Simulation summary

Calculations on the step Ru(CH₂CHCHCH₂)* + O* ⟶ CH₂CHCHCH₂O* + Ru* on the Ru(101̄1) slab with rev-vdW-DF2 (remark: this method missed its lab check; only an estimate, as no saddle converged) yield an activation energy Ea (reference: reactants adsorbed separately) of 1.87 eV. With r2SCAN+rVV10//rev-vdW-DF2, we obtain for the step Si₂H₆* + F* → SiH₃SiH₂* + HF* on Mo(110) with a preadsorbed F coverage of 7.1 nm⁻² (cell cross-section 1.12 nm^2) (remark: the same calculation in rev-vdW-DF2 missed its lab check on clean surfaces' barriers; the layer rearranges into a higher form than its reference, and a lower one may exist; an adsorbate has partly split; an adsorbed state may be short-lived; it may split as it lands) an activation energy Ea (reference: reactants adsorbed separately) of 1.86 eV.